Formula; Symmetry; System; Method; Remark; Result
AlCu5; P2/m; -; r2SCAN; -; E_f -0.1 eV per atom
ZrNb3Ru; R3m; -; PBEsol; -; density of states N(E) averaged over approximately E_F ± 0.2 eV 0.871 states/eV per atom
Co2CuAl3; P4/mmm; (100) plane strained biaxially by +1.5%, remaining dimensions unchanged; BEEF-vdW; -; "density of states N(E) averaged over approximately E_F ± 0.2 eV 0.465 states/eV per atom; strain energy E_s 5.557 meV/atom; average in-plane stress (σ_xx + σ_yy)/2 (tensile > 0) 4.670 GPa"
IrSn4; Ccce; +2% uniaxial deformation along [001], cell otherwise fixed; vdW-DF2; doubtful; density of states N(E) averaged over approximately E_F ± 0.2 eV 0.417 states/eV per atom
Y2Zr2S7; C2/m; -; optB88-vdW; doubtful; electron effective mass m* 1.54 m_e
Pb3SnCd2S6; P-3m1; -; r2SCAN; -; cell volume per atom 24 Å^3/atom
Fe5NiSi2; P-4m2; -; PBEsol; -; "mass density 7.660 g/cm³; average nearest-neighbor distance 2.388 Å; unit-cell parameter a 3.919 Å; lattice parameter c 5.563 Å; average distance from the Ni site to its 8 nearest neighbors 2.413 Å"
AgNa2VSe4; I-42m; -; LDA; doubtful: it includes the strain energy of another functional's geometry; E_f -0.6 eV per atom
TiCuAl2; P4/mmm; -; PBEsol; -; θ_D^el 530.9 K
Ga2Al2B3As7; R3m; +3% biaxial strain in the (0001) plane, other dimensions held; HSE06; -; "average nearest-neighbor distance 2.257 Å; minimum first-shell coordination distance d_min of As 2.072 Å; distance from As to its farthest first-shell neighbor 2.487 Å"
Ti2S3; R-3; +3% uniaxial strain along [11-20]; r2SCAN+D3(BJ)-ATM; -; "density of states N(E) averaged over approximately E_F ± 0.2 eV 0.598 states/eV per atom; strain energy E_s 6.838 meV/atom; uniaxial stress (tension positive) 4.060 GPa"
Sc2CrNi9; P4/mmm; -; mBEEF; doubtful: the run may have ended in a false, metastable or unconverged electronic or spin state; spin polarisation near the Fermi level 18.97 %
TiIr2Ge; Fm-3m; -; RPA@PBEsol; doubtful: it includes the strain energy of another functional's geometry; E_f -0.4 eV per atom
PbB2O4; Cccm; -; LDA; -; calculated E_g 2.4 eV
TaTi2; Cmmm; -; SCAN; -; density of states N(E) averaged over approximately E_F ± 0.2 eV 1.989 states/eV per atom
FePt6Ni; P4/mmm; -; MACE-MPA-0 (machine-learned potential); -; E_f -0.1 eV per atom
BaNi2Si; Pmmn; -; r2SCAN; -; density of states N(E) averaged over approximately E_F ± 0.2 eV 0.444 states/eV per atom
VMnAl2; P4/mmm; +1.5% equibiaxial strain in (001); PBEsol; -; total magnetic moment per atom 0.5 μ_B/atom
ScAg5; C2/m; +2% equibiaxial strain in (010); PBEsol; -; calculated E_g 0.0 eV
HfMnRhRu; P-42m; -; PBEsol; -; cell volume per atom 15 Å^3/atom
PdNi6Ge4; P3m1; -; PBEsol; -; E_f -0.3 eV per atom
CaNiSi2; P63/mmc; -1% [0001] uniaxial strain; rev-vdW-DF2; -; density of states N(E) averaged over approximately E_F ± 0.2 eV 0.313 states/eV per atom
SrCu2O4; I41/a; -; HSE06; -; "calculated smallest valence-to-conduction band gap at the same k-point 2.252 eV; median of the optical transition energies 4.348 eV"
PbB2ZrO6; R-3; -; r2SCAN; -; E_f -2.7 eV per atom
CrFe2Ru; I4/mmm; -; MACE-MPA-0 (machine-learned potential); -; E_f 0.1 eV per atom
Ti3S3Se2Te; P3m1; -; LDA; doubtful: it includes the strain energy of another functional's geometry; E_f -1.1 eV per atom
CaPdSn2; Pnma; -; PET-OMAD-S (machine-learned potential); -; cell volume per atom 23 Å^3/atom
MnRh5Co2; I4/mmm; -; PBEsol; -; cell volume per atom 13 Å^3/atom
Sc3Ag3Te2Se4; C2/m; +3.38% shear strain between [001] and [010]; HSE06; -; "calculated smallest valence-to-conduction band gap at the same k-point 1.807 eV; strain energy E_s 0.913 meV/atom; shear stress σ_s 0.369 GPa"
Ru4Pd4Ni; I4/mmm; -; r2SCAN; -; cell volume per atom 14 Å^3/atom
CuCdAlTe3; Cm; -; LDA; -; calculated smallest valence-to-conduction band gap at the same k-point 0.460 eV
Mg2NiAg; Fm-3m; -; r2SCAN; -; E_f -0.1 eV per atom